- zinc-blende SiGe [F-43m], (110) surface plane, 7.9 Å film, hydrogen-capped: GGA-PBEsol surface energy relative to the bulk and H2 molecules 0.261 J/m²
- R8 Ge [R-3], (10-10) surface, 3.6 Å film, hydrogen-capped: GGA-PBE surface energy relative to the bulk and H2 molecules 0.236 J/m²
- 2H-SiC [P63mc], (11-20) surface plane, 9.2 Å film, hydrogen-capped: BLYP+D3 (remark: doubtful: it includes the strain energy of another functional's geometry) surface energy relative to the bulk and H2 molecules -0.019 J/m²